First-principles data

We ran HSE on Mg$_2$AlSn (I4/mmm) and found that its min. optical phonon freq. at Γ (imag. as negative) is 130.3 cm^-1.
We ran r²SCAN on Ta$_2$Se$_3$ (P2$_1$/m) (-2% biaxial strain in the (010) plane) (remark: without LO-TO splitting) and found that its highest phonon wavenumber at q = 0 (without LO–TO splitting) is 285 cm^-1.
We ran GGA-PBEsol on SrLaAgGe (F$\bar{4}$3m) and found that its min. optical phonon freq. at Γ (imag. as negative) is 73.91 cm^-1, its electron-phonon mass enhancement parameter λ is 0.136 and its electronic mean free path ℓ at 300 K is 24.02 nm.
We ran GGA-PBEsol on CsRbAuCl (F$\bar{4}$3m) and found that its min. optical phonon freq. at Γ (imag. as negative) is 57.69 cm^-1, its direction-averaged optical dielectric constant is 3.778, its static refractive index n(0) averaged over directions is 1.944 and its birefringence Δn (n$_e$ − n$_o$) is 0.000.
When Pd$_7$Zn (I4/mmm) is calculated with MS-B86bl, the V/N is 14.6 Å³/atom.
When selenium(IV) oxide (P2$_1$2$_1$2$_1$) is calculated with TPSS, the computed bandgap is 3.57 eV.
We ran HSE on Sc$_2$Se (P4/nmm) and found that its computed bandgap is 0.00 eV.
We ran GGA-PBEsol on LuTaO4 (C2/m) (remark: doubtful: two programs disagree under PBEsol) and found that its directionally averaged hole effective mass (harmonic mean) is 5.651 m₀.
We ran LDA on CaAg$_2$In (P4/mmm) (remark: doubtful) and found that its average band velocity magnitude at E$_F$ is 7.468 10⁵ m/s.
When D022 VPd$_3$ (I4/mmm) is calculated with LDA, the density of electronic states g(E) within roughly 0.2 eV on either side of the Fermi level is 0.866 states/eV per atom, the average band velocity magnitude at E$_F$ is 2.861 10⁵ m/s and the max. atomic spin moment m$_s$ is 0.000 Bohr magnetons.
We ran r²SCAN on Y4Si3Ge (Cm) and found that its V/N is 22.0 Å³/atom.
When CuCNSe (R3m) is calculated with GGA-PBEsol, the directionally averaged hole effective mass (harmonic mean) is 0.472 m₀, the Hill shear modulus is 14.92 GPa, the VRH Young's modulus is 40.54 GPa, the elastic constant C$_{11}$ is 53.42 GPa and the elastic constant C$_{12}$ is 31.00 GPa.
We ran SevenNet-l3i5 (machine-learned potential) on Ta4Ni3 (P6/mmm) and found that its elastic constant C$_{44}$ is 42.88 GPa, its ω$_{max}$(Γ) of the simulation cell is 295.2 cm^-1, its isotropic Poisson ratio (VRH) is 0.371, its longitudinal sound velocity v$_l$ (polycrystalline) is 4.666 km/s, its transverse acoustic velocity v$_T$ in polycrystalline form is 2.116 km/s and its Θ$_D$ (elastic) is 289.0 K.
We ran r²SCAN on Hg$_2$TiSe$_2$S$_2$ (Fmm2) and found that its directionally averaged hole effective mass (harmonic mean) is 0.624 m₀.
When Cu$_2$CdSnSSe$_3$ (Cm) is calculated with r²SCAN+rVV10, the V/N is 23.3 Å³/atom.
We ran r²SCAN+D3(BJ) on TiPtS$_4$ (P$\bar{3}$m1) and found that its density ρ is 5.366 g cm⁻³, its average nearest-neighbor distance is 2.404 Å, its lattice constant a is 3.480 Å, its unit-cell edge length c is 10.96 Å and its ⟨d$_{NN}$⟩ (S site, 3-fold coordination) is 2.404 Å.
When Na$_3$Bi$_2$SbTe$_6$ (C2/m) is calculated with TASK (remark: doubtful), the directionally averaged hole effective mass (harmonic mean) is 0.942 m₀.
We ran PBEsol+SOC on Pd$_2$NiGa (P4/mmm) and found that its density of electronic states g(E) within roughly 0.2 eV on either side of the Fermi level is 0.902 states/eV per atom, its max. atomic spin moment m$_s$ is 0.379 Bohr magnetons and its largest single-atom μ$_{orb}$ (magnitude) is 0.039 Bohr magnetons.
We ran PET-OMat-S (machine-learned potential) on Pb$_3$SnS$_4$ (C2/m) and found that its V/N is 26.5 Å³/atom.
We ran LDA on Sr2CdIn3 (Cm) (remark: doubtful: it includes the strain energy of another functional's geometry) and found that its E$_{form}$ is -0.51 eV/atom.
We ran HSE on Bi2O2S (Pnnm) and found that its computed bandgap is 1.57 eV.
When SrMgSe$_2$ (R$\bar{3}$m) (+1% biaxial strain in the (0001) plane) is calculated with PET-OMat-S (machine-learned potential), the total energy per atom referenced to zero strain is 1.467 meV/atom and the direction-averaged in-plane stress σ$_{ip}$ (positive for tension) is 0.902 GPa.
We ran r²SCAN+D3(BJ) on WMo$_2$S$_5$Te (P3m1) (-0.5% biaxial strain in the (0001) plane) and found that its V/N is 18.8 Å³/atom.
When CsKCd$_2$SPo$_2$ (Cm) (+3.6% biaxial strain in the (001) plane) is calculated with GGA-PBEsol, the V/N is 37.2 Å³/atom.
When In$_4$PAs$_3$ (P$\bar{4}$m2) is calculated with LDA, the E$_{form}$ is -0.20 eV/atom.
When Hf$_3$ON (R3m) is calculated with MACE-MPA-0 (machine-learned potential), the elastic constant C$_{44}$ is 86.22 GPa, the isotropic Poisson ratio (VRH) is 0.279, the longitudinal sound velocity v$_l$ (polycrystalline) is 4.589 km/s, the transverse acoustic velocity v$_T$ in polycrystalline form is 2.541 km/s and the Θ$_D$ (elastic) is 349.7 K.
We ran MACE-MPA-0+D3(BJ) (machine-learned potential) on PtSn$_2$S$_5$Se (P3m1) and found that its Hill shear modulus is 23.37 GPa, its VRH Young's modulus is 59.88 GPa, its elastic constant C$_{11}$ is 143.1 GPa, its elastic constant C$_{12}$ is 54.13 GPa, its elastic constant C$_{13}$ is 21.35 GPa and its elastic constant C$_{33}$ is 36.23 GPa.
We ran LDA on ZrTe2 (R-3m) and found that its V/N is 28.8 Å³/atom.
We ran rSCAN on cadmium orthostannate (C2/m) and found that its computed bandgap is 0.97 eV.
We ran GGA-PBEsol on Sc$_3$PtGa$_2$Al$_3$ (P$\bar{6}$2m) and found that its density of electronic states g(E) within roughly 0.2 eV on either side of the Fermi level is 0.264 states/eV per atom, its Hill shear modulus is 78.96 GPa, its VRH Young's modulus is 191.1 GPa, its elastic constant C$_{11}$ is 197.9 GPa, its elastic constant C$_{12}$ is 52.19 GPa and its elastic constant C$_{13}$ is 72.20 GPa.
We ran HSE on Pb$_4$Cd$_2$S$_3$Se$_3$ (C2/m) (+0.75% uniaxial strain along [010]) and found that its computed direct band gap is 1.129 eV, its total energy per atom referenced to zero strain is 0.315 meV/atom and its uniaxial normal stress (compression negative) is 0.519 GPa.
We ran GGA-PBEsol on C15 TaV2 (Fd-3m) (+1.6% biaxial strain in the (111) plane) and found that its min. optical phonon freq. at Γ (imag. as negative) is 152.2 cm^-1.